vdW-DF2 run on W(CO)6 on the bare TiN(100) surface, coverage 0.86 per nm², intact finished: shortest bond length between an C atom of the adsorbate and an Ti atom of the surface = 2.22 angstrom
rev-vdW-DF2 run on surface-bound cyclo-CH2CH2CHCHCH on Si-terminated, (210)-oriented TiSi (unit cell with b < c < a) finished: closest C(ads)–Ti(surf) contact = 2.48 angstrom, closest C(ads)–Si(surf) contact = 2.02 angstrom, longest C-C bond length in the adsorbate = 1.54 angstrom
rev-vdW-DF2 run on chd adsorbed on Si/Ti-terminated C54-TiSi2(131) (axes a < b < c), chd: 1,3-cyclohexadiene finished: closest C(ads)–Ti(surf) contact = 2.27 angstrom, closest C(ads)–Si(surf) contact = 1.95 angstrom, longest C-C bond length in the adsorbate = 1.54 angstrom